Computed values

[DFT (r2SCAN)] In3Ru2Sc3 (space group No. 157), neutral antisite Sc on the In sublattice, 24-atom host supercell: average displacement of first-nearest-neighbor atoms away from the defect site = 0.006 Å, displacement d_max of the most displaced host atom = 0.294 Å
[r2SCAN+D3(BJ)] SbSI (space group C2/m), neutral Sb-on-I antisite, 36-atom cell: average displacement of first-nearest-neighbor atoms away from the defect site = -0.005 Å, displacement d_max of the most displaced host atom = 0.486 Å
[DFT (r2SCAN)] SnGe5 (space group P21), neutral Ge vacancy (site 4 of 5), 24-atom cell: average displacement of first-nearest-neighbor atoms away from the defect site = 0.241 Å, displacement d_max of the most displaced host atom = 0.994 Å
[DFT (r2SCAN)] MgPdPt4Sb (space group No. 123), neutral missing Pt atom, 28-atom host supercell: average displacement of first-nearest-neighbor atoms away from the defect site = -0.034 Å, displacement d_max of the most displaced host atom = 0.069 Å
[DFT (r2SCAN)] Sr3Fe2GaO9 (space group P-3m1), neutral Sr vacancy (site 1 of 2), 45-atom cell: average displacement of first-nearest-neighbor atoms away from the defect site = 0.073 Å, displacement d_max of the most displaced host atom = 0.085 Å
[DFT (r2SCAN)] Cu2Yb (space group No. 194), neutral antisite Cu on the Yb sublattice, 36-atom host supercell: average displacement of first-nearest-neighbor atoms away from the defect site = -0.053 Å, displacement d_max of the most displaced host atom = 0.222 Å
[DFT (r2SCAN)] H3LiNi (space group No. 221), neutral missing Ni atom, 40-atom host supercell: average displacement of first-nearest-neighbor atoms away from the defect site = 0.101 Å, displacement d_max of the most displaced host atom = 0.114 Å
[DFT (r2SCAN)] HgNaSe (space group No. 12), neutral missing Hg atom, 24-atom host supercell (remark: doubtful: the cell, or its vacuum, may be too small for this result): average displacement of first-nearest-neighbor atoms away from the defect site = 0.506 Å, displacement d_max of the most displaced host atom = 0.864 Å
[DFT (r2SCAN)] GeSn4Te5 (space group No. 12), neutral antisite Sn on the Te sublattice (site 1 of 3), 30-atom host supercell: average displacement of first-nearest-neighbor atoms away from the defect site = -0.155 Å, displacement d_max of the most displaced host atom = 0.160 Å
[hybrid DFT (HSE06)] BrCl5PtTl2 (space group No. 107), neutral missing Pt atom, 36-atom host supercell: average displacement of first-nearest-neighbor atoms away from the defect site = -0.227 Å, displacement d_max of the most displaced host atom = 2.007 Å
[DFT (r2SCAN)] Au2InZr3 (space group No. 123), neutral missing Zr atom (next to 4 Au, 4 In and 4 Zr), 24-atom host supercell: average displacement of first-nearest-neighbor atoms away from the defect site = -0.041 Å, displacement d_max of the most displaced host atom = 0.096 Å
[DFT (r2SCAN)] MgIrP (space group Pnma), neutral P-on-Mg antisite, 24-atom cell: average displacement of first-nearest-neighbor atoms away from the defect site = -0.009 Å, displacement d_max of the most displaced host atom = 0.413 Å
[DFT (r2SCAN)] In6P3As2Sb (space group P1), neutral P-on-As antisite (site 1 of 2), 36-atom cell: average displacement of first-nearest-neighbor atoms away from the defect site = -0.062 Å, displacement d_max of the most displaced host atom = 0.066 Å
[DFT (r2SCAN)] AsMnRh (space group No. 186), neutral antisite As on the Mn sublattice, 36-atom host supercell: average displacement of first-nearest-neighbor atoms away from the defect site = 0.030 Å, displacement d_max of the most displaced host atom = 0.126 Å
[DFT (r2SCAN)] MoTi4 (space group No. 2), neutral antisite Ti on the Mo sublattice, 30-atom host supercell: average displacement of first-nearest-neighbor atoms away from the defect site = 0.020 Å, displacement d_max of the most displaced host atom = 0.232 Å
[DFT (r2SCAN)] SeTe3Zn4 (space group No. 156), neutral antisite Te on the Se sublattice, 32-atom host supercell: average displacement of first-nearest-neighbor atoms away from the defect site = 0.118 Å, displacement d_max of the most displaced host atom = 0.158 Å
[DFT (r2SCAN)] C3Mo2SiTi6 (space group No. 5), neutral antisite Si on the C sublattice (next to 1 Mo and 5 Ti), 24-atom host supercell: average displacement of first-nearest-neighbor atoms away from the defect site = 0.269 Å, displacement d_max of the most displaced host atom = 0.496 Å
[DFT (PBEsol)] AuSn3 (space group No. 5), neutral missing Sn atom (14-fold site), 32-atom host supercell: average displacement of first-nearest-neighbor atoms away from the defect site = -0.047 Å, displacement d_max of the most displaced host atom = 0.375 Å
[DFT (r2SCAN)] Nb2Ni3Si (space group P63/mmc), neutral Si vacancy, 36-atom cell: average displacement of first-nearest-neighbor atoms away from the defect site = -0.105 Å, displacement d_max of the most displaced host atom = 0.111 Å
[DFT (r2SCAN)] AgAuZr6 (space group No. 139), neutral missing Zr atom (next to 12 Zr), 32-atom host supercell: average displacement of first-nearest-neighbor atoms away from the defect site = -0.018 Å, displacement d_max of the most displaced host atom = 0.088 Å
[DFT (r2SCAN)] Cu5Pt5Y2 (space group No. 47), neutral missing Pt atom (next to 4 Cu, 5 Pt and 3 Y), 24-atom host supercell: average displacement of first-nearest-neighbor atoms away from the defect site = -0.056 Å, displacement d_max of the most displaced host atom = 0.164 Å
[DFT (r2SCAN)] As3GaIn3Sb (space group No. 25), neutral missing Sb atom, 32-atom host supercell: average displacement of first-nearest-neighbor atoms away from the defect site = -0.311 Å, displacement d_max of the most displaced host atom = 0.659 Å
[DFT (r2SCAN)] In4GaAs5 (space group Cm), neutral Ga-on-In antisite (site 1 of 4), 30-atom cell: average displacement of first-nearest-neighbor atoms away from the defect site = -0.139 Å, displacement d_max of the most displaced host atom = 0.157 Å
[DFT (r2SCAN)] C3PZr4 (space group No. 166), neutral missing Zr atom (3-fold site), 32-atom host supercell (remark: doubtful: a label or description may not fit the structure that was computed): average displacement of first-nearest-neighbor atoms away from the defect site = 0.135 Å
[DFT (r2SCAN)] Ca2Cu4LaSi4 (space group No. 71), neutral antisite Cu on the Si sublattice (3-fold site), 33-atom host supercell: average displacement of first-nearest-neighbor atoms away from the defect site = 0.064 Å, displacement d_max of the most displaced host atom = 0.091 Å
[DFT (r2SCAN)] CGeTi2 MAX phase (space group No. 194), neutral missing Ti atom, 32-atom host supercell: average displacement of first-nearest-neighbor atoms away from the defect site = 0.087 Å, displacement d_max of the most displaced host atom = 0.087 Å
[DFT (r2SCAN)] F6SrZn2 (space group No. 162), neutral missing Zn atom, 27-atom host supercell: average displacement of first-nearest-neighbor atoms away from the defect site = 0.242 Å, displacement d_max of the most displaced host atom = 0.269 Å
[r2SCAN+rVV10] MoSeTe3Ti (space group No. 156), neutral missing Te atom (site 2 of 6), 36-atom host supercell (remark: doubtful: the cell, or its vacuum, may be too small for this result): average displacement of first-nearest-neighbor atoms away from the defect site = 0.794 Å, displacement d_max of the most displaced host atom = 1.884 Å
[DFT (r2SCAN)] Y4Zn3Al (space group Pmmm), neutral Al vacancy, 32-atom cell: average displacement of first-nearest-neighbor atoms away from the defect site = -0.051 Å, displacement d_max of the most displaced host atom = 0.091 Å
[DFT (r2SCAN)] YbHg (space group Pm-3m), neutral Yb vacancy, 32-atom cell: average displacement of first-nearest-neighbor atoms away from the defect site = 0.000 Å, displacement d_max of the most displaced host atom = 0.060 Å
[DFT (r2SCAN)] Au3SnSb2 (space group I4/mmm), neutral Sb-on-Au antisite (next to 5 Sb and 1 Sn), 30-atom cell: average displacement of first-nearest-neighbor atoms away from the defect site = 0.134 Å, displacement d_max of the most displaced host atom = 0.187 Å
[DFT (r2SCAN)] AuFe4Ta (space group No. 216), neutral missing Au atom, 24-atom host supercell: average displacement of first-nearest-neighbor atoms away from the defect site = -0.035 Å, displacement d_max of the most displaced host atom = 0.050 Å